PbSi5C2 (Amm2)
functional: DFT-PBEsol
density of states N(E) averaged over approximately E$_{F}$ ± 0.2 eV: 0.208 states/eV per atom

Mo5Ir (Cmmm)
functional: WC
density of states N(E) averaged over approximately E$_{F}$ ± 0.2 eV: 1.156 states/eV per atom

MoCoAl2 (P4/mmm)
functional: DFT-r2SCAN
remark: not the ground state; doubtful
density of states N(E) averaged over approximately E$_{F}$ ± 0.2 eV: 0.767 states/eV per atom
mean magnitude of the group velocity on the Fermi surface: 3.081 10⁵ m/s

intermetallic Ni$_{2}$AgZn (Fm$\bar{3}$m), under 16 GPa
functional: DFT (LDA)
density of states N(E) averaged over approximately E$_{F}$ ± 0.2 eV: 0.330 states/eV per atom

zinc carbide Zn$_{2}$C (P$\bar{3}$m1)
functional: r2SCAN-L
density of states N(E) averaged over approximately E$_{F}$ ± 0.2 eV: 0.307 states/eV per atom
mean magnitude of the group velocity on the Fermi surface: 7.633 10⁵ m/s

intermetallic Ir$_{2}$Pt (I4/mmm)
functional: DFT-PBEsol
density of states N(E) averaged over approximately E$_{F}$ ± 0.2 eV: 1.203 states/eV per atom
mean magnitude of the group velocity on the Fermi surface: 4.912 10⁵ m/s
directionally averaged bare plasma frequency: 8.197 eV
ħω_p,ab: 8.457 eV
ω$_{p}$ ∥ c: 7.651 eV
direction-averaged resistivity scaling figure of merit (ρ$_{0λ}$): 4.331 10⁻¹⁶ Ω m²

intermetallic ZrCoNiZn (F$\bar{4}$3m)
functional: PBEsol+SOC
density of states N(E) averaged over approximately E$_{F}$ ± 0.2 eV: 0.841 states/eV per atom

Si$_{7}$C (P$\bar{4}$m2), under biaxial strain of -0.5% in the (001) plane
functional: WC
density of states N(E) averaged over approximately E$_{F}$ ± 0.2 eV: 0.050 states/eV per atom

calcium platinum nitride CaPtN (P4/mmm)
functional: DFT-HSE06
density of states N(E) averaged over approximately E$_{F}$ ± 0.2 eV: 0.272 states/eV per atom
mean magnitude of the group velocity on the Fermi surface: 9.272 10⁵ m/s

intermetallic ScW$_{5}$ (Cmmm)
functional: DFT-PBEsol
density of states N(E) averaged over approximately E$_{F}$ ± 0.2 eV: 0.626 states/eV per atom
Hill-averaged shear modulus G$_{H}$: 102.5 GPa
Young's modulus (Voigt–Reuss–Hill average): 270.6 GPa
directionally averaged bare plasma frequency: 5.317 eV
direction-averaged resistivity scaling figure of merit (ρ$_{0λ}$): 10.38 10⁻¹⁶ Ω m²
Poisson's ratio from the Hill-averaged bulk and shear moduli: 0.320

intermetallic BaPtGa (P6$_{3}$/mmc), using the SrPtGa cell parameters
functional: LDA (VWN)
density of states N(E) averaged over approximately E$_{F}$ ± 0.2 eV: 0.630 states/eV per atom

hafnium molybdenum nitride Hf$_{2}$MoN (Immm)
functional: DFT-HSE06
density of states N(E) averaged over approximately E$_{F}$ ± 0.2 eV: 0.529 states/eV per atom
mean magnitude of the group velocity on the Fermi surface: 3.532 10⁵ m/s